Computed values

| Compound | Space group | Case | Theory | Remark | Result | experiment |
|---|---|---|---|---|---|---|
| HfRuI$_6$ | P$\bar{3}$1m | - | B1WC | - | computed band gap 2.27 eV | - |
| UGa | P$\bar{6}$m2 | - | PBEsol+SOC | doubtful | magnetic moment 0.02 μB/atom | - |
| SrCu$_4$Sn$_2$ | I4/mcm | - | HISS | - | computed band gap 0.00 eV | - |
| SrGaSiH | P3m1 | +2.4% biaxial strain in the (10-10) plane | HSE | - | lowest optical phonon at the zone centre (negative if imaginary) 115.6 cm⁻¹ | - |
| Y$_3$Pd$_2$Al$_7$ | R$\bar{3}$m | +2% uniaxial strain along [0001] | r²SCAN | - | volume 19.0 Å³/atom | - |
| rock-salt gallium arsenide | - | - | r²SCAN | - | computed band gap 0.00 eV | GaAs (F-43m): band gap = 1.42 eV (300 K, bulk) |
| Ti3V2C3N2 | I4/mmm | - | GGA-PBEsol | - | bulk modulus 301 GPa | - |
| Cr$_2$Ti$_3$Hf$_2$N$_7$ | R3m | - | r²SCAN | - | formation energy -1.57 eV/atom | - |